In2Te2Se (space group Cc); r2SCAN and r2SCAN+rVV10; low-frequency dielectric constant: 12
C10H8Cl2MnN2 (space group Pban); r2SCAN+rVV10 and HSE06; low-frequency dielectric constant: 4
beta-Ca2O4Si (space group P21/c); DFT (r2SCAN); low-frequency dielectric constant: 12
wurtzite InP (space group P63mc); r2SCAN and r2SCAN+rVV10; low-frequency dielectric constant: 12 [experiment: InP (zincblende, F-43m): static permittivity = 12.6 (300 K)]
SrAl2Te4 (space group I422); r2SCAN and r2SCAN+rVV10; low-frequency dielectric constant: 11
potassium copper oxide KCuO (space group I4/mmm); DFT (r2SCAN); low-frequency dielectric constant: 6
neodymium ruthenium oxide Nd2Ru2O7 (space group Fd-3m); PBEsol+U; low-frequency dielectric constant: 20
HfP4S12 (space group I41/a); DFT (r2SCAN); low-frequency dielectric constant: 8
NaTiF4 (space group Pbcn); r2SCAN+U and HSE06; low-frequency dielectric constant: 7
O6SnTeZn (space group P321); DFT (r2SCAN); low-frequency dielectric constant: 12
bismuth scandium oxide BiScO3 (space group R3m); DFT (r2SCAN); low-frequency dielectric constant: 15
copper indium oxide Cu2InO4 (space group I41/a); r2SCAN and PBEsol+U; low-frequency dielectric constant: 17
Li2O6TeW (space group P21/c); DFT (r2SCAN); low-frequency dielectric constant: 14
spinel Ga2MgO4 (space group Fd-3m); DFT (r2SCAN); low-frequency dielectric constant: 10 [experiment: static permittivity = 9.3 (spinel, maximum value among ceramics)]
barium lanthanum bismuth sulfide Ba3LaBiS6 (space group R-3c); r2SCAN and r2SCAN+rVV10; low-frequency dielectric constant: 19
AgCd2AlTe4 (space group I-42m); r2SCAN and r2SCAN+rVV10; low-frequency dielectric constant: 10